formula  symmetry  system  method  lowest zone-center optical phonon frequency (negative if imaginary) [cm^-1]
cubic perovskite AlLaO₃  -  -1% biaxial strain parallel to (111)  r2SCAN meta-GGA  157.2
Sc₂CS  P3m1  -  PET-OMAD-S (machine-learned potential)  79.82
MgSiO₃  C2/m  +2.25% strain along [010], no Poisson relaxation  rigid-ion Morse (force field)  152.3
InGaB2N4  P3m1  -  r2SCAN meta-GGA  84.51